DFT results

| Compound | Symmetry | Theory | Volume per atom [Å^3/atom] |
|---|---|---|---|
| In5GaN6 | P-4m2, No. 115 | PET-MAD-S 1.6+D3(BJ) (machine-learned potential) | 14.7 |